{"compound": "amorphous InGaZnO4 of low density (4.75 g/cm³)", "system": "O atom (neighbours Zn at 1.94 Å (which has 4 O), Zn at 1.95 Å (4 O), Zn at 2.04 Å (4 O), In at 2.23 Å (3 O); 3.5 Å from the defect) at an O vacancy holding one H (charge -1; as H on metal; the missing O was bonded to 1 In, 1 Ga and 1 Zn; nearest metals In at 1.7 Å, Zn at 1.8 Å, Ga at 2.3 Å, In at 3.7 Å and In at 4.2 Å)", "method": "DFT (r2SCAN)", "remark": "not checked against measurements; a learned potential made the glass; metals trap two of the electrons, and in HSE06 such forms are almost never as stable as charge +1; without the cell's charged background, about 0.2 eV higher per unit of positive charge; with the core hole its sign may differ", "initial-state ΔBE(O 1s) vs. the O mean in the defect-free film [eV]": 0.02, "initial-state O 1s core-level shift (CLS) from the same atom's binding energy in the pristine structure [eV]": -0.74}
{"compound": "amorphous In-Ga-Zn oxide (In:Ga:Zn = 3:1:2)", "system": "O atom (bonded to 3 In and 1 Ga; 2.81 Å from the defect) at interstitial H (charge -1; as H on metal; nearest metals Zn at 1.6 Å, Zn at 1.7 Å, Ga at 3.1 Å, In at 3.3 Å and In at 3.3 Å)", "method": "DFT (r2SCAN)", "remark": "not checked against measurements; a learned potential made the glass; usually not the lowest form at this charge; without the cell's charged background, about 0.2 eV higher per unit of positive charge; with the core hole its sign may differ", "initial-state ΔBE(O 1s) vs. the O mean in the defect-free film [eV]": -0.45, "initial-state O 1s core-level shift (CLS) from the same atom's binding energy in the pristine structure [eV]": -0.10}
{"compound": "non-crystalline In–Ga–Zn oxide with [In]:[Ga]:[Zn] = 1:2:1", "system": "O atom (bonded to 2 Ga and 1 Zn; 3.04 Å from the defect) at an O vacancy holding one H (charge -1; as H on metal; the missing O was bonded to 3 Ga; nearest metals In at 1.6 Å, Zn at 1.7 Å, In at 2.6 Å, Ga at 2.7 Å and Zn at 3.9 Å)", "method": "DFT (r2SCAN)", "remark": "not checked against measurements; a learned potential made the glass; metals trap two of the electrons, and in HSE06 such forms are almost never as stable as charge +1; without the cell's charged background, about 0.2 eV higher per unit of positive charge; with the core hole its sign may differ", "initial-state ΔBE(O 1s) vs. the O mean in the defect-free film [eV]": 0.19, "initial-state O 1s core-level shift (CLS) from the same atom's binding energy in the pristine structure [eV]": 0.35}
{"compound": "amorphous indium-zinc oxide (2:1 In:Zn)", "system": "O atom (bonded to 3 In; 3.94 Å from the defect) at an O vacancy holding one H (charge -1; as H on metal; the missing O was bonded to 3 In; nearest metals In at 2.0 Å, In at 2.0 Å, In at 2.2 Å, In at 3.3 Å and In at 3.8 Å)", "method": "DFT (r2SCAN)", "remark": "not checked against measurements; a learned potential made the glass; the structure isn't a minimum in HSE06; it may ionize in a larger cell; metals trap two of the electrons, and in HSE06 such forms are almost never as stable as charge +1; includes a lasting rearrangement of the glass; without the cell's charged background, about 0.2 eV higher per unit of positive charge; with the core hole its sign may differ", "initial-state ΔBE(O 1s) vs. the O mean in the defect-free film [eV]": -0.42, "initial-state O 1s core-level shift (CLS) from the same atom's binding energy in the pristine structure [eV]": -0.09}
{"compound": "non-crystalline In–Ga–Zn oxide with [In]:[Ga]:[Zn] = 2:2:1", "system": "O atom (bonded to 1 In, 1 Ga and 1 Zn; 2.89 Å from the defect) at interstitial H (charge +1; as a hydroxyl; nearest metals Ga at 2.4 Å, In at 2.5 Å, Ga at 2.7 Å, Ga at 2.8 Å and In at 3.2 Å)", "method": "DFT (r2SCAN)", "remark": "not checked against measurements; a learned potential made the glass; without the cell's charged background, about 0.2 eV higher per unit of positive charge; with the core hole its sign may differ", "initial-state ΔBE(O 1s) vs. the O mean in the defect-free film [eV]": -0.14, "initial-state O 1s core-level shift (CLS) from the same atom's binding energy in the pristine structure [eV]": 0.01}
{"compound": "non-crystalline In–Ga–Zn oxide with [In]:[Ga]:[Zn] = 1:1:2", "system": "O atom (bonded to 2 In and 1 Ga; 2.46 Å from the defect) at interstitial H (charge -1; as H on metal; nearest metals Ga at 1.7 Å, In at 1.9 Å, Zn at 2.7 Å, In at 3.1 Å and Zn at 3.2 Å)", "method": "DFT (r2SCAN)", "remark": "not checked against measurements; a learned potential made the glass; usually not the lowest form at this charge; without the cell's charged background, about 0.2 eV higher per unit of positive charge; with the core hole its sign may differ", "initial-state ΔBE(O 1s) vs. the O mean in the defect-free film [eV]": -0.04, "initial-state O 1s core-level shift (CLS) from the same atom's binding energy in the pristine structure [eV]": -0.27}
{"compound": "non-crystalline In–Ga–Zn oxide with [In]:[Ga]:[Zn] = 2:1:2", "system": "O atom (bonded to 1 In, 1 Ga and 1 Zn; 3.86 Å from the defect) at interstitial H (charge -1; as a hydroxyl; nearest metals Zn at 2.5 Å, In at 2.6 Å, Ga at 2.6 Å, Zn at 2.6 Å and Zn at 2.7 Å)", "method": "DFT (r2SCAN)", "remark": "not checked against measurements; a learned potential made the glass; it may ionize in a larger cell; metals trap two of the electrons, and in HSE06 such forms are almost never as stable as charge +1; without the cell's charged background, about 0.2 eV higher per unit of positive charge; with the core hole its sign may differ", "initial-state ΔBE(O 1s) vs. the O mean in the defect-free film [eV]": -0.14, "initial-state O 1s core-level shift (CLS) from the same atom's binding energy in the pristine structure [eV]": 0.38}
{"compound": "non-crystalline In–Ga–Zn oxide with [In]:[Ga]:[Zn] = 5:1:6", "system": "O atom (bonded to 4 In; 2.85 Å from the defect) at an O vacancy (charge +2; the missing O was bonded to 3 In; nearest metals In at 2.3 Å, In at 2.5 Å, In at 3.0 Å, In at 3.2 Å and In at 3.3 Å)", "method": "DFT (r2SCAN)", "remark": "not checked against measurements; a learned potential made the glass; includes a lasting rearrangement of the glass; without the cell's charged background, about 0.2 eV higher per unit of positive charge; with the core hole its sign may differ", "initial-state ΔBE(O 1s) vs. the O mean in the defect-free film [eV]": 0.44, "initial-state O 1s core-level shift (CLS) from the same atom's binding energy in the pristine structure [eV]": 0.43}